First-principles data

With r²SCAN, we obtain for EuIr2GeAs (No. 107) a shear modulus G of 62 GPa and a Young's modulus of elasticity of 154 GPa.

With r²SCAN, we obtain for α-Pb3V2O8 (C2) a shear modulus G of 22.1 GPa and a Young's modulus of elasticity of 56 GPa.